Formula; Symmetry; System; Theory; Remark; Result
tetragonal SnTiZr₂; P4/mmm, tetragonal; neutral Ti vacancy, periodic cell with 32 atoms; HSE06; -; D(E) averaged from about 0.4 eV below to about 0.4 eV above E_F 0.896 states/eV per atom
tetragonal UNa₄O₅(001) surface; I4/m, tetragonal; 4.6 Å slab; N12; -; ionization potential (IP) 4.17 eV
orthorhombic TaInO₄; Pnc2, orthorhombic; neutral antisite Ta on the In sublattice, periodic cell with 24 atoms; HSE06; doubtful: the moment doesn't fit the electron count, so bands are partly filled on this k-mesh; "theoretical largest gap near E_F 4.168 eV; theoretical gap between the highest occupied and lowest unoccupied levels 0.000 eV; net μ_spin per cell 1.5 μB; largest atomic spin magnetic moment 0.471 μB"
trigonal Ga₃In₃As₂Sb₄; P3m1, trigonal; neutral antisite As on the Ga sublattice (site 1 of 3), 36-atom cell, chemical potentials of the pure elements; r2SCAN+D4; -; E_form 1.65 eV
tetragonal Al₃Ga₂N₄P; I4̄m2, tetragonal; substitutional Si on the N site (next to 4 Al), substituted fraction x = 1/20; HSE06; -; substitution energy 6.79 eV
orthorhombic Ni₃CoSi₄; Pmc2₁, orthorhombic; -; GGA-PBEsol; -; theoretical E_gap 0.00 eV
trigonal Sc₃Si₅; P31m, trigonal; neutral interstitial Si, periodic cell with 24 atoms; HSEsol; doubtful: the average over energy may be far from the value at the Fermi level itself, and can even change the other way; D(E) averaged from about 0.4 eV below to about 0.4 eV above E_F 0.338 states/eV per atom
rhombohedral ZnCuBa₂(112̄0) surface; R3m, rhombohedral; 4.5 Å slab; HSE06; -; theoretical E_gap 0.00 eV
hexagonal ordered BaZnSi₀.₅Sn₀.₅; P6̄m2, hexagonal; substitutional Sr on the Ba site, substituted fraction x = 1/8; r²SCAN; -; D(E) averaged from about 0.4 eV below to about 0.4 eV above E_F 0.302 states/eV per atom
tetragonal ordered Mg₀.₈Zn₀.₂Rh; P4/mmm, tetragonal; -; rev-vdW-DF2; -; D(E) averaged from about 0.2 eV below to about 0.2 eV above E_F 0.684 states/eV per atom
orthorhombic CoTiZrGe; Pmc2₁, orthorhombic; -; MS-B86bl; doubtful: it includes the strain energy of another functional's geometry; ΔH_f -0.56 eV atom⁻¹
rhombohedral AlB₄P₃As₂; R3m, rhombohedral; substitutional Sb on the P site (site 1 of 3), substituted fraction x = 1/12; r²SCAN; -; "unit-cell edge length a 3.424 Å; cell length c 42.64 Å; average bond length at the dopant site (4 nearest neighbors) 2.217 Å; ΔV_atom/V_atom 2.233 %"
trigonal InCr₂Cl₆(112̄0) surface; P3̄1m, trigonal; 12.4 Å slab; PBEsol+DMFT; -; "long-time d-shell moment in the paramagnet (maximum over sites) 3.982 μB; maximum instantaneous local moment of a d shell 4.045 μB"
ZrTiPd; P4/mmm; -; GGA-PBEsol; -; bulk elastic modulus 143 GPa
orthorhombic Zn₂Pd₅Si(100) surface; Pbam, orthorhombic; 5.4 Å slab; r²SCAN; -; "average nearest-neighbor distance 2.450 Å; film thickness measured between the outermost atomic centers 4.399 Å; min. internuclear distance 2.382 Å"
monoclinic Mn₃Rb₂S₄; C2/m, monoclinic; neutral interstitial Rb, 36-atom cell, chemical potentials of the pure elements; GGA-PBEsol; not the ground state; E_form 0.84 eV
tetragonal Ni₅PtSe₈; I4̄m2, tetragonal; neutral interstitial Se, periodic cell with 28 atoms; r²SCAN; -; maximum host-atom displacement Δr_max 1.514 Å
rhombohedral Al₃CuTi₄(112̄0) surface; R3m, rhombohedral; 5.7 Å slab; GGA-PBEsol; -; theoretical E_gap 0.00 eV
Sr2AgZn; P4/mmm; -; r²SCAN; -; "D(E) averaged from about 0.2 eV below to about 0.2 eV above E_F 0.793 states/eV per atom; avg. Fermi velocity v_F 4.995 10⁵ m/s"
tetragonal Ru₂YGeSi(100) surface; I4mm, tetragonal; 6.2 Å slab; optB88-vdW; -; D(E) averaged from about 0.2 eV below to about 0.2 eV above E_F 0.691 states/eV per atom
tetragonal Al₄ZnNi; I4₁/amd, tetragonal; -; r²SCAN; -; D(E) averaged from about 0.4 eV below to about 0.4 eV above E_F 0.291 states/eV per atom
orthorhombic Al₃Nb₂; Fdd2, orthorhombic; -; r²SCAN; -; "unit-cell edge length a 9.188 Å; cell length b 13.24 Å; cell length c 5.331 Å"
orthorhombic Al₂CuCo; Cmme, orthorhombic; -; PET-OMat-S (machine-learned potential); -; volume 12.5 A^3/atom
rhombohedral RhKTe₂(112̄0) surface; R3m, rhombohedral; 8.2 Å slab; GGA-PBEsol; -; E_vac − E_CBM 3.44 eV
tetragonal RuMn₄Nb₅; P4/mmm, tetragonal; -; r²SCAN; -; D(E) averaged from about 0.4 eV below to about 0.4 eV above E_F 0.497 states/eV per atom
hexagonal Bi₂RhMg₆(101̄0) surface; P6̄2m, hexagonal; 21.1 Å slab; r²SCAN; -; work function 3.72 eV
1T-HfS2; P-3m1; Pd substituting for Hf, 1 in 9; r2SCAN+rVV10; -; "unit-cell edge length a 3.606 Å; cell length c 5.871 Å; average bond length at the dopant site (6 nearest neighbors) 2.439 Å; ΔV_atom/V_atom -1.491 %"
trigonal MnS₂O₆F₂; P3̄, trigonal; neutral antisite Mn on the S sublattice, 33-atom cell, chemical potentials of the pure elements; GAM; doubtful: it includes the strain energy of another functional's geometry; E_form 2.12 eV
rhombohedral Ti₂Se₃(101̄1) surface; R3̄c, rhombohedral; 10.3 Å slab; r²SCAN; -; specific surface energy 0.80 J m-2
monoclinic AuY₆Se₅(010) surface; C2/m, monoclinic; 18.2 Å slab; SOGGA; -; D(E) averaged from about 0.2 eV below to about 0.2 eV above E_F 0.431 states/eV per atom
monoclinic La₄N₂Se₃; C2/c, monoclinic; substitutional P on the N site, substituted fraction x = 1/8; r²SCAN; -; "unit-cell edge length a 13.38 Å; cell length b 10.44 Å; cell length c 6.789 Å; average bond length at the dopant site (4 nearest neighbors) 2.723 Å; ΔV_atom/V_atom 3.001 %"
hexagonal Fe₆Ge₂P; P6̄2m, hexagonal; -; MACE-MPA-0 (machine-learned potential); -; bulk elastic modulus 142 GPa